Calculated properties

r2SCAN+rVV10 run on clean (100) surface of germanium with p(2×2) ordering of buckled dimers, Mo atom (bonded to O and 4 Cl) of intact adsorbed MoOCl4, coverage 0.78 per nm² (remark: at best metastable, as a reacted form is lower) finished: bond length Mo-O = 1.63 Å, shortest bond length Mo-Cl = 2.40 Å, longest bond length Mo-Cl = 2.50 Å, height above the adsorbate-free surface's top heavy atom = 1.9 Å